r2SCAN meta-GGA gives ordered LuTe₀.₅S₀.₅ (R3m) (on the lattice of Sc2TeS) a nearest-neighbor distance averaged over all atoms of 2.681 Å and an average Lu-site bond length (3 nearest neighbors) of 2.603 Å.